intermetallic HfZr2Ir6Pt3 (C2/m, no. 12); TPSS (remark: doubtful: it includes the strain energy of another functional's geometry); alloy formation enthalpy from the P4/mmm parent compounds ZrIr2Pt and HfIr2Pt 0.524 meV per atom
Rb3SeO4F (P-43m, no. 215); SevenNet-0 (machine-learned potential); incompressibility 24 GPa
BiRhCl6 (bismuth rhodium chloride) (C2, no. 5); PET-MAD-S 1.6+D3(BJ) (machine-learned potential); atomic volume 26.1 Å^3/atom
MgCdSn2P4 (I-4); HISS; longitudinal sound velocity vl (polycrystalline) 5.263 km/s; polycrystalline transverse sound velocity 2.865 km/s; Debye temperature (elastic) 326.3 K
Cs4BeP2 (R-3m); r2SCAN meta-GGA; lattice parameter a 6.108 Å; c lattice constant 26.55 Å; calculated density 3.498 g/cm³; ⟨dNN⟩ 2.915 Å
CaCuSi3 (calcium copper silicide) (I4mm, no. 107); HSE06 hybrid DFT (remark: without LO-TO splitting); highest Γ-point phonon frequency 401 cm-1
intermetallic TiRu2RhAl2 (Cmmm, no. 65); HSE06 hybrid DFT; incompressibility 230 GPa
ordered Cd0.25Hg0.75Te (R3m, no. 160), pressure: 1.5 GPa; PET-MAD-S 1.6 (machine-learned potential); atomic volume 34.2 Å^3/atom